{"formula": "fluorinated β-Ga2O3(010), θ(F) = 11.6 nm⁻²", "case": "ligand transfer F* + CCl4 → Cl* + CFCl3, which hands Cl to a top Ga atom (originally bonded to 3 F and 2 O), 1.37 nm² supercell", "xc": "ωB97M-V//r2SCAN+rVV10", "remark": "not checked against measurements; the surface is metastable, as it has a lower form", "energy of the most stable bound configuration located relative to reactants at infinite separation [eV]": -1.19}
{"formula": "Ru(0001), with a quarter layer of O in hcp hollows (2×2)", "case": "band of the symmetric W-F stretch of F bonded to W (one mode per cell) at the reacting site after the step WF6 → WF5* + F*, 1.0 nm² cell", "xc": "r2SCAN+rVV10", "remark": "not checked against measurements; the product may have lower forms", "out-of-plane IR intensity per cell [km/mol]": 140}
{"formula": "As2Se3", "sg": "C2/m, No. 12", "case": "Ca incorporated on the As sublattice (Ca_As), 4i Wyckoff site, 6 Se neighbours, mean distance 2.68 Å, most favourable growth conditions, Δμ_Ca = -4.65 eV and Δμ_As = -0.31 eV relative to the elemental phases", "xc": "r2SCAN+rVV10 with HSE06 band edges", "remark": "a lower state may be missing; not checked against measurements", "defect formation energy of the +1 charge state for E_F at the valence band edge [eV]": 1.41}
{"formula": "cubic rocksalt (B1) ZnS with 41.7% cadmium substitution on the cation sublattice", "case": "σ = 0, single SQS configuration, Zn28Cd20S48", "xc": "r2SCAN+rVV10", "average AIM (Bader) charge of Zn [e]": 1.00, "average AIM (Bader) charge of Cd [e]": 1.00, "average AIM (Bader) charge of S [e]": -1.00}
{"formula": "beryllium-doped ZrO2 in the polar Pca2_1 phase, Be on 3.12% of cation sites with compensating V_O on 1.56% of O sites", "case": "epitaxially strained to the (111) plane of the polar phase at -2% biaxial strain, in its own lowest-energy orientation, single Zr31BeO63 SQS", "xc": "r2SCAN", "remark": "not checked against measurements", "energy above the polar Pca2_1 film [meV per formula unit]": 0.0}
{"formula": "zircon (ZrSiO4)", "case": "N–N complex (N_O–N_O), charge +1, spin 1/2, about C1 symmetry, nucleus: Zr with 6 O at 2.06 to 2.42 Å and 2 N at 2.16 to 2.25 Å, 2.16 Å from the atom with the most spin", "xc": "HSE06", "remark": "a lower, rearranged state exists", "⁹¹Zr nuclear quadrupole coupling constant (NQCC) [MHz]": -33.8, "η_EFG": 0.52, "Voronoi atomic spin population ρ [electrons]": 0.007, "s contribution to the site's PAW-sphere spin magnetisation [electrons]": -0.001, "integrated p spin density inside the atomic PAW sphere [electrons]": 0.001, "integrated d spin density inside the atomic PAW sphere [electrons]": 0.003}
{"formula": "GaN", "case": "P–Be complex (P_N–Be_Ga), charge +1, C1 symmetry, local vibrational mode: the 3rd highest of 8, mainly a stretch of P-Be, in a phonon gap", "xc": "HSE06 at r2SCAN's lattice", "remark": "its lab check passed, but had no case like this", "ω_harm [1/cm]": 516}
{"formula": "3C-SiC", "sg": "F-43m, No. 216", "case": "Rh incorporated on the Si sublattice (Rh_Si), net magnetization 1 μB (q = 0), 2 μB (q = -1)", "xc": "HSE06", "(0/−1) defect level above the top of the valence band [eV]": 2.17, "(0/−1) defect level below the bottom of the conduction band [eV]": 0.05}
{"formula": "wurtzite AlN", "sg": "P63mc", "case": "B on Al's site next to Ca on Al's site, charge +1, spin 1, about C1 symmetry, nucleus: Ca with 5 N at 2.18 to 2.92 Å, part of the defect, 2.92 Å from the atom with the most spin", "xc": "HSE06", "⁴³Ca quadrupolar coupling constant C_Q [MHz]": -4.13, "η_EFG": 0.48, "Voronoi atomic spin population ρ [electrons]": 0.048, "s contribution to the site's PAW-sphere spin magnetisation [electrons]": 0.006, "integrated p spin density inside the atomic PAW sphere [electrons]": 0.011, "integrated d spin density inside the atomic PAW sphere [electrons]": 0.031}
{"formula": "the reaction SiCl* → Cl* + Si* on Ru/Si-terminated CsCl-type RuSi(110) precovered with 6.2 P per nm²", "case": "0.97 nm² cell", "xc": "r2SCAN+rVV10//rev-vdW-DF2", "remark": "the same calculation in rev-vdW-DF2 missed its lab check on clean surfaces' barriers; the barrier may be too high, as the path starts above the reactants' lowest state; the surface itself rearranges", "forward barrier E_a,fwd, referenced to the adsorbed reactant [eV]": 1.09, "ΔΔE_TS (covered − clean, each vs. gas phase) [eV]": 0.51}
{"formula": "MgZnO2 (Pmc21) with Mo on 12.5% of the Zn sites (2.6×10²¹ cm⁻³)", "case": "ordered alloy, periodic array of neutral dopants, at the undoped r2SCAN lattice, site symmetry m, no spin-orbit coupling", "xc": "r2SCAN", "remark": "not checked against measurements; the host is distorted throughout the cell; another form is close in energy, and other methods may prefer it", "M_tot per dopant [μB]": 2, "on-site magnetic moment of molybdenum [μB]": 1.63, "magnetic moment on the ligands of Mo [μB]": 0.11}
{"formula": "SiH2I2* on CoSi2(111) (Si-terminated) with 6.3 I per nm² pre-adsorbed", "case": "supercell area of 1.12 nm²", "xc": "rev-vdW-DF2", "remark": "this method missed its lab check on clean surfaces; the layer has a lower arrangement that the search missed", "adsorption energy E_ads (negative = bound) [eV]": -0.52, "coverage-induced change in adsorption energy from the clean surface (positive if weaker) [eV]": 0.01}
{"formula": "corundum (Al2O3)", "case": "Ta incorporated on the Al sublattice (Ta_Al), charge +1, spin 1/2, about C1 symmetry, nucleus: Al with 6 O at 1.84 to 1.99 Å, 3.54 Å from the atom with the most spin", "xc": "PBEsol on HSE06 geometries", "²⁷Al C_Q [MHz]": -3.37, "Voronoi atomic spin population ρ [electrons]": 0.007}
{"formula": "In-Zn-O in the amorphous phase (In:Zn at. ratio 1:1)", "case": "O atom (bonded to 3 In and 1 Zn; to 2 In and 1 Zn without the defect; 3.24 Å from the defect) at an O vacancy (charge +2; the missing O was bonded to 2 In and 2 Zn; nearest metals In at 2.1 Å, In at 2.2 Å, Zn at 2.4 Å, Zn at 2.7 Å and Zn at 3.3 Å)", "xc": "r2SCAN", "remark": "such values missed their lab check; a learned potential made the glass", "C_Q(¹⁷O) [MHz]": 1.64, "quadrupolar asymmetry": 0.89}
{"formula": "amorphous phase of Ir36Ta24N40", "case": "from a melt-quench simulation", "xc": "r2SCAN on PBEsol geometries", "remark": "some light atoms bonded to each other; its elements have begun to separate, so it may depend on the cell's size; not fully relaxed; a learned potential made the glass", "rough relative contribution of iridium to the PDOS at the Fermi level [%]": 76, "rough relative contribution of tantalum to the PDOS at the Fermi level [%]": 15, "rough relative contribution of nitrogen to the PDOS at the Fermi level [%]": 9}
{"formula": "Ta2C", "sg": "P-3m1, No. 164", "case": "Rh diffusion by exchange with a vacancy, replacing tantalum, with a tantalum-site vacancy as its partner", "xc": "RPBE on r2SCAN geometries", "remark": "not checked against measurements", "binding energy of the solute–vacancy pair (positive values mean binding) [eV]": 0.62}
{"formula": "reaction TiCpCl3* + Si* → TiCpCl2* + SiCl* on Si-terminated TiSi(210) (axes b < c < a)", "xc": "optB88-vdW//rev-vdW-DF2", "remark": "this method puts whole depositions too far uphill", "reaction energy with each species adsorbed separately [eV]": -0.21}
{"formula": "B1 PbS", "case": "Cr incorporated on the Pb sublattice (Cr_Pb)", "xc": "r2SCAN+rVV10", "unpaired electron number in the q = +1 state": 3, "unpaired electron number in the q = 0 state": 4, "Cr site-projected magnetic moment inside the PAW augmentation sphere, defect charge +1 [μB]": 2.82, "Cr site-projected magnetic moment inside the PAW augmentation sphere, defect charge 0 [μB]": 3.41}
{"formula": "rock-salt MgO with 2 Zr for Mg and 2 Mg vacancies in 16 formula units", "case": "lowest arrangement found, stress-free, space group C2/m, pseudocubic axes a ≤ b ≤ c", "xc": "LDA", "remark": "the same calculation in r2SCAN+rVV10 missed its lab check", "polar soft-mode frequency ω_SM along a [1/cm]": 383, "b-axis soft-mode frequency [1/cm]": 239, "soft-mode frequency along the c axis [1/cm]": 239, "fraction of the a-axis ionic permittivity due to the soft mode": 0.15, "b-axis soft-mode contribution normalized to the b-axis ionic dielectric constant": 0.20, "soft-mode dielectric strength normalised to the sum over all polar phonons (E ∥ c)": 0.20}
{"formula": "pristine MgO(100)", "case": "one impact of a neutral 25 eV H atom, incident along the normal, aimed at a point 0.1 Å from the highest Mg atom, on a line that passes 0.10 Å from Mg at the top and 0.09 Å from O 2.1 Å below the top, slab at 0 K, at the moment of the greatest force on the projectile", "xc": "PBEsol on r2SCAN geometries", "remark": "not checked against measurements; the pseudopotentials make the closest collision's repulsion too high; one trajectory, not a mean", "potential energy with respect to the substrate at rest and the projectile at infinite separation [eV]": 23.29}
{"formula": "NiSi", "sg": "Pnma", "case": "Bi migration by the vacancy mechanism, on Si's site, paired with a vacancy of Si, axes b < a < c", "xc": "PBEsol on r2SCAN geometries", "remark": "not checked against measurements; activation energies built on it missed their lab check", "migration barrier E_m (∥ [010]) [eV]": 1.58, "upper bound on the 3D migration barrier [eV]": 2.05, "E_saddle,max (solute hops) − E_min (solute–vacancy pair) [eV]": 0.54}
{"formula": "amorphous indium gallium zinc oxide with an atomic ratio of In:Ga:Zn = 1:3:6", "case": "Ga atom (bonded to 4 O; 3.74 Å from the defect) at interstitial H (charge +1; as a hydroxyl; nearest metals Zn at 2.4 Å, Zn at 2.4 Å, Zn at 2.6 Å, Ga at 2.8 Å and Zn at 2.8 Å)", "xc": "r2SCAN", "remark": "such values missed their lab check; a learned potential made the glass; includes a lasting rearrangement of the glass", "⁷¹Ga quadrupolar coupling constant C_Q [MHz]": -11.8, "quadrupolar asymmetry": 0.51}
{"formula": "ZnO", "case": "N–Ga complex (N_O–Ga_Zn), charge +1, spin 1/2, about Cs symmetry, nucleus: Zn with 3 O at 1.93 to 1.94 Å and 1 N at 2.15 Å, 2.15 Å from the atom with the most spin", "xc": "DD-PBE0 on HSE06 geometries", "C_Q(⁶⁷Zn) [MHz]": 35.4, "Voronoi atomic spin population ρ [electrons]": 0.058}
{"formula": "the reaction SiHBr3* → SiHBr2* + Br* on Mo/Si-terminated tetragonal MoSi2(110)", "xc": "RPBE//rev-vdW-DF2", "remark": "not checked against measurements", "reaction energy with each species adsorbed separately [eV]": -0.41}
{"formula": "polar Pca2_1 HfO2(001) slab between the (110) faces of two molybdenum electrodes shorted together", "case": "8 cation planes thick, bcc Mo strained to fit the film, abrupt single-domain model, polarization counted from cubic fluorite, with 1/2 O added for each outermost cation at its top interface, polarized away from the top interface", "xc": "PBEsol with a finer k-mesh on r2SCAN+rVV10 geometries", "remark": "not checked against measurements; includes any change in the interface's reconstruction", "excess-oxygen formation energy at the initially stoichiometric interface (uncorrected, chemical potential set by O2 at 0 K) [eV per O added]": -4.06}
{"formula": "vapor-phase protonolysis of Ti(CH3CH(CH3)O)4 with CH3OH, yielding Ti(CH3CH(CH3)O)3(CH3O) + CH3CH(CH3)OH", "xc": "r2SCAN-D4//ωB97X-D3(BJ)", "remark": "the same calculation in ωB97M-V missed its lab check on activation energies; the saddle lies below the separated products", "H(TS) − H(separated reactants) at 298 K on the singlet (S = 0) surface [kJ/mol]": -9.0}
{"formula": "borophosphosilicate glass (Si28B6P4O75, B:P:Si = 3:2:14)", "case": "reaction B-O + H2S → B-SH + H-O of one molecule with one B-O bond, at the bond site of the lowest-energy saddle point identified", "xc": "r2SCAN+rVV10", "remark": "barely checked against measurements; the glass is a bond-switching model; probably about 0.2 eV too low, to judge by coupled cluster on molecules; the attacked bond doesn't fully break; a higher saddle may lie on the way", "reaction barrier measured from the molecule's most stable state beside the bond [eV]": 1.50}
{"formula": "BiSbTe3", "sg": "P2/m, No. 10", "case": "Au incorporated on the Sb sublattice (Au_Sb), ordered alloy, Au and Sb chemical potentials of 0 and 0 eV, respectively, referenced to the pure elements", "xc": "r2SCAN+rVV10 with HSE06 band edges", "remark": "an unsure finite-size correction; not checked against measurements", "defect formation energy of the -2 charge state for E_F at the valence band edge [eV]": 1.09, "formation energy (E_F = E_g/2) [eV]": 0.48}
{"formula": "Hg-doped InAs (F-43m, 6.25% of In sites substituted, 1.1×10²¹ cm⁻³)", "case": "periodically arranged neutral impurities, cell dimensions from r2SCAN+rVV10 for the undoped crystal, no spin-orbit interaction", "xc": "HSE06 on r2SCAN geometries", "remark": "not checked against measurements", "rms hole–defect scattering matrix element of the dopant multiplied by supercell volume Ω, for q = 0.73 Å⁻¹ at 0.26 eV from the valence band maximum [eV Å³]": 100}
{"formula": "zinc blende BN", "case": "Mg–C complex (Mg_B–C_B), charge +1, spin 1/2, about Cs symmetry, nucleus: N with 4 B at 1.55 to 1.57 Å, 2.33 Å from the atom with the most spin", "xc": "DD-PBE0 on HSE06 geometries", "isotropic part of the nitrogen-14 hyperfine tensor [MHz]": 5.02, "nitrogen-14 anisotropic hyperfine parameter (A∥ − a)/2 [MHz]": 4.47, "¹⁴N nuclear quadrupole coupling constant [MHz]": 0.58, "Voronoi atomic spin population ρ [electrons]": 0.069}
{"formula": "the gas-phase ligand exchange SiHCl2CH3 + Al(CH3)3 → SiHCl(CH3)2 + Al(CH3)2Cl", "xc": "r2SCAN-D4//ωB97X-D3(BJ)", "remark": "not checked against measurements", "enthalpy of reaction at 298 K [kJ/mol]": -80.9}
{"formula": "gaseous TiCl3(dmae)", "case": "name: trichloro(2-dimethylaminoethoxo)titanium", "xc": "r2SCAN-D4//ωB97X-D3(BJ)", "remark": "not checked against measurements", "ionisation energy (vertical) [eV]": 9.48, "adiabatic ionisation potential (AIP) for forming the rearranged cation [eV]": 7.91, "VEA [eV]": 1.13, "adiabatic electron affinity (EA_a) [eV]": 1.71, "anion VDE [eV]": 2.05}